First-principles data

| crystal | case | functional | remark | quadrupole interaction constant C_Q of the ⁷¹Ga nucleus [MHz] |
|---|---|---|---|---|
| amorphous InGaO_x (In/Ga = 1/2) | Ga atom (bonded to 4 O at 1.81 to 1.89 Å) (the highest in coupling of 3 such), pristine, quenched model 2 | LAK on r²SCAN geometries | such values missed their lab check; a learned potential made the glass; the sign means little, as η is near 1 | -10.5 |